Calculated properties

TASK gives V_Ga + 3 H near the Al2O3/GaN(0001) interface (0.8 Å into the GaN from interface 1, the Ga face, (0001), of GaN against Al2O3) (remark: one site in one model; a metastable level in HSE06; the defect moves or rebonds away from this site; includes a wider rearrangement of the stack; an unsure charge correction; the same calculation in HSE06 missed its lab check) a transition level above valence band of GaN (+4/+3) of 0.63 eV.
binary-encounter-Bethe (BEB) theory on G0W0 levels//ωB97X-D3(BJ) predicts that gaseous ZrCpCl3 (name: trichloro(cyclopentadienyl)zirconium) (remark: not checked against measurements) has a total electron-impact ionization cross section at 10 eV of 0.0158 Å², a total electron-impact ionization cross section at 12 eV of 0.737 Å², a total electron-impact ionization cross section at 15 eV of 4.12 Å², a total electron-impact ionization cross section at 20 eV of 10.2 Å², a total electron-impact ionization cross section at 30 eV of 18.4 Å² and a total electron-impact ionization cross section at 50 eV of 24.8 Å².
r²SCAN predicts that an O atom (bonded to 4 In at 2.17 to 2.42 Å) in amorphous oxide of In and Zn in the atomic ratio 5:1 (defect-free, quenched sample 3) (remark: such values missed their lab check; a learned potential made the glass) has a quadrupole coupling C_Q of ¹⁷O of 2.63 MHz and a field-gradient asymmetry η of 0.70.
HSE06 on r2SCAN+rVV10 geometries gives wurtzite AlN with Si on 8.33% of the cation sites and C on 8.33% of the anion sites (stress-free, one quasi-random Al44Si4C4N44 cell) (remark: this method missed its lab check) a calculated band gap (counting any defect levels) of 4.92 eV.
HSE06 gives a Se_O center in monoclinic HfO2 in P2_1/c (charge +3, spin 1/2, on the O site with 3 Hf at a mean 2.08 Å, about C1 symmetry) (remark: this charge is never the stable one) a net spin on all the Hf atoms of 0.05 electrons, a net spin on all the O atoms of 0.48 electrons and a net spin on all the Se atoms of 0.47 electrons.
HSE06 predicts that an In_P center in ZB InP (charge +1, spin 3/2, about Td symmetry, nucleus: P with 4 In at 2.54 to 2.56 Å, 4.24 Å from the atom with the most spin, mean of 12 alike) (remark: the isotropic part lacks core polarization) has an isotropic ³¹P hyperfine coupling a of 20.3 MHz and an axial ³¹P hyperfine coupling b (A∥ = a + 2b) of 7.36 MHz.
harmonic transition-state theory on RPBE//rev-vdW-DF2 gives the SiH2I2* → SiH2I* + I* step on NbSi2(10-12) with Si termination and 5.2 I per nm² preadsorbed (1.53 nm² cell) (remark: the surface itself rearranges; an adsorbed state may be short-lived; a lower path, on which other bonds change too, may exist) a log10 of the backward rate constant in s⁻¹ (300 °C, per site at unit coverages) of -6.4.
PBEsol ΔSCF on HSE06 geometries gives an O atom (bonded to 1 B at 1.33 Å and 1 Si at 1.66 Å with an angle of 145°; bonded to the added B; 0.3 Å into the Si from the interface) at a Si dangling bond (backed by two Si and one O) with B in place of the Si (charge 0; 1.1 Å into the Si from the interface) in a stack of HfO2/Si(001) (remark: atoms' shifts narrowly missed their lab check; one small model of the interface) a core-level O 1s binding-energy shift (relative to the same atom without the defect) of 0.46 eV, an initial-state part of the O 1s shift (relative to the same atom without the defect) of 0.57 eV and a final-state (screening) part of the O 1s shift (relative to the same atom without the defect) of -0.11 eV.
binary-encounter-Bethe (BEB) theory on G0W0 levels//ωB97X-D3(BJ) predicts that gaseous AlMe(OSiH3) (name: methyl(siloxo)aluminium) (remark: not checked against measurements) has a total electron-impact ionization cross section at 8 eV of 0.0296 Å², a total electron-impact ionization cross section at 10 eV of 0.363 Å², a total electron-impact ionization cross section at 12 eV of 0.784 Å², a total electron-impact ionization cross section at 15 eV of 2.26 Å², a total electron-impact ionization cross section at 20 eV of 5.26 Å² and a total electron-impact ionization cross section at 30 eV of 9.18 Å².
HSE06 gives interstitial hydrogen near the HfSiO4/Si(001) heterointerface (0.2 Å into the amorphous HfSiO4 from interface 1, the upper (001) face of Si against HfSiO4, bonded to 1 Hf + 1 Si at charge +1, bonded to 1 Si at charge -1) (remark: one site in one model; one charge is only metastable; includes a wider rearrangement of the stack; not converged with the cell's size; this method missed its lab check; includes rebonding) a mass-weighted displacement ΔQ between the charge states (+1/-1) of 15.5 amu^½ Å.
binary-encounter-Bethe (BEB) theory on Hartree-Fock orbitals with an ωB97M-V threshold gives gaseous NbF4(OtBu) (name: (tert-butoxo)tetrafluoroniobium) (remark: not checked against measurements) a peak total electron-impact ionization cross section of 17.5 Å² and an electron energy at the peak of the ionization cross section of 99 eV.
DD-r2SCAN predicts that B on Si's site next to Si on N's site in beta-Si3N4 in P63/m (on the N site with 3 Si neighbours at a mean 1.74 Å, net spin 1 μB at charge -1 and 0 μB at charge -2, in a metastable form at charge -1) (remark: one charge is never the lowest (negative U); the same atoms are lower as another defect; such values missed their lab check) has a relaxation energy (charge -1, from the geometry of charge -2) of 0.96 eV, a Huang Rhys factor (charge -1, from the geometry of charge -2) of 26, an effective phonon energy (charge -1, along the -1/-2 configuration coordinate) of 30 meV, a relaxation energy (charge -2, from the geometry of charge -1) of 0.95 eV, a Huang Rhys factor (charge -2, from the geometry of charge -1) of 25 and an effective phonon energy (charge -2, along the -1/-2 configuration coordinate) of 32 meV.